Formula & Space group & System & expt. & Method & Remark & Result \\
\hline
CsCuBi$_2$S$_4$ & P2$_1$/m & substitutional tellurium on the sulfur site (Te$_\text{S}$) (next to 4 Bi), 1 in 16 & - & HSE06 hybrid DFT & - & mean distance from the doped site to its 4 nearest neighbours 3.104 Å \\
SrPd$_4$Si & Pmma & neutral silicon vacancy (V$_\text{Si}$), 24-atom cell & - & AM05 & - & density of states within about 0.4 eV of the Fermi level 0.464 states/eV per atom \\
VW$_2$MoSi$_8$ & P4/mmm & neutral tungsten antisite on the vanadium site (W$_\text{V}$), 48-atom cell, from the pure elements & - & HSE06 hybrid DFT & doubtful: it includes the strain energy of another functional's geometry & defect formation energy 0.21 eV \\
Mg2MoWN4 & C2/m & - & - & r2SCAN meta-GGA & - & hole mass (harmonic mean over directions) 0.402 m_e; energy of mixing from MgMoN2 and MgWN2 in the P63/mmc structure -3.562 meV/atom \\
Zr$_2$Te$_5$S & Pm & - & - & DFT-LDA & - & density of states within about 0.4 eV of the Fermi level 0.336 states/eV per atom; energy of mixing from ZrS3 and ZrTe3 in the P21/m structure 28.49 meV/atom \\
LuWO4 & P2/c & - & - & HSE06 hybrid DFT & - & density of states within about 0.4 eV of the Fermi level 0.220 states/eV per atom \\
Zr6CrN7 & R-3m & neutral Cr-on-Zr antisite (site 3 of 3), 42-atom cell & - & r2SCAN meta-GGA & - & density of states within about 0.4 eV of the Fermi level 0.309 states/eV per atom; spin polarisation near the Fermi level 0.27 %; largest spin moment on one atom 2.503 μB \\
Al (aluminum) & R$\bar{3}$m & - & - & DFT (PBEsol) & - & density of states within about 0.2 eV of the Fermi level 0.414 states/eV per atom; mean Fermi velocity 12.46 10⁵ m/s \\
In$_3$GaAl$_4$N$_8$ & P3m1 & substitutional oxygen on the nitrogen site (O$_\text{N}$) (site 2 of 8), 1 in 32 & - & r2SCAN meta-GGA & doubtful & substitution energy -1.78 eV \\
InGa$_5$N$_6$ & C2 & (100)-oriented surface, 4.9 Å film & - & HSE06 hybrid DFT & - & electron affinity 4.06 eV \\
Cr$_4$BC & Fdd2 & - & - & DFT (PBEsol) & - & energy of formation -0.24 eV per atom \\
MgAg$_3$ & - & film with its surfaces parallel to the (0001) planes, about 7 Å thick & - & BLYP & - & density of states within about 0.2 eV of the Fermi level 0.206 states/eV per atom \\
Fe$_3$B$_4$ & Immm & (010)-oriented surface, 7.4 Å film & - & DFT (PBEsol) & - & work function 5.42 eV \\
Hg2ZnSeTe2 & P3m1 & neutral Hg vacancy (next to 1 Se and 3 Te), 24-atom cell, from the pure elements & - & r2SCAN meta-GGA & doubtful & defect formation energy 1.16 eV \\
CaZnGe & P$\bar{6}$2m & (10$\bar{1}$0)-oriented surface, 17.9 Å film & - & DFT (PBEsol) & - & surface energy 1.11 J/m² \\
GaAl4As4Sb & I-4m2 & (100) surface, 6.1 Å film & - & DFT (PBEsol) & doubtful & work function 4.82 eV \\
Zr$_6$SiSb$_2$ & P31m & substitutional niobium on the zirconium site (Nb$_\text{Zr}$) (12-fold site), 1 in 18 & - & r2SCAN meta-GGA & - & density of states within about 0.4 eV of the Fermi level 0.669 states/eV per atom \\
Y$_5$SnSe$_4$ & I4/m & (100)-oriented surface, 9.2 Å film & - & DFT (PBEsol) & doubtful & density of states within about 0.2 eV of the Fermi level 0.372 states/eV per atom \\
Pd$_5$SnTe$_2$ & I4/mmm & - & - & HSE06+D3(BJ) & - & density of states within about 0.2 eV of the Fermi level 0.300 states/eV per atom \\
Pd7ZnSb2As2 & C2/m & Al substituting for Zn, 1 in 4 & - & HSE06 hybrid DFT & - & density of states within about 0.4 eV of the Fermi level 0.324 states/eV per atom \\
Hf$_2$Se (dihafnium selenide) & - & film with its surfaces parallel to the (0001) planes, about 12 Å thick, with Zr for the outermost Hf & - & DFT-LDA & - & calculated band gap 0.00 eV \\
BaCa$_2$Mg & P4/mmm & substitutional indium on the magnesium site (In$_\text{Mg}$), 1 in 8 & - & DFT (PBEsol) & - & density of states within about 0.4 eV of the Fermi level 1.226 states/eV per atom \\
MnNi3 & P63/mmc & (0001) surface, 8.1 Å film & bulk MnNi3 (ordered fcc, Pm-3m): band gap = 0 eV (metallic, no gap) & HSE06 hybrid DFT & - & calculated band gap 0.00 eV \\
RhCu$_2$Al$_4$ & Cmmm & - & - & r2SCAN meta-GGA & - & density of states within about 0.4 eV of the Fermi level 0.221 states/eV per atom \\
1T-vanadium disulfide & - & substitutional tantalum on the vanadium site (Ta$_\text{V}$), 1 in 9 & - & r²SCAN+D3(BJ) & - & lattice constant a 3.285 Å; lattice constant c 5.708 Å; mean distance from the doped site to its 6 nearest neighbours 2.419 Å; change in volume per atom 2.537 % \\
rock-salt ZrC & Fm-3m & Mn substituting for Zr, 1 in 16 & - & DFT (PBEsol) & - & substitution energy 3.89 eV \\
Mg$_3$Sc$_3$CuGe$_2$ & P$\bar{6}$2m & (10$\bar{1}$0)-oriented surface, 18.1 Å film & - & vdW-DF-C09 & doubtful: it includes the strain energy of another functional's geometry & surface energy 1.55 J/m² \\
CoNi & P-6m2 & (11-20) surface, 7.4 Å film & - & BEEF-vdW & - & work function 4.61 eV \\
RhPtCu$_2$ & R3m & (11$\bar{2}$0)-oriented surface, 6.6 Å film & - & HSE12 & - & work function 4.63 eV \\
RuIr$_3$ & R$\bar{3}$m & - & - & SevenNet-0 (machine-learned potential) & - & energy of formation 0.01 eV per atom \\
V$_5$CrPd$_2$ & P$\bar{4}$m2 & - & - & DFT (PBEsol) & - & energy of mixing from Cr3Pd and V3Pd in the Pm-3n structure -3.228 meV/atom; Poisson's ratio (Hill average) 0.315; longitudinal speed of sound in a polycrystal 6.220 km/s; transverse speed of sound in a polycrystal 3.232 km/s; elastic Debye temperature 455.2 K \\
SnGe$_3$Se$_3$Te & R3m & - & - & SevenNet-l3i5 (machine-learned potential) & - & volume 26.2 Å³ per atom \\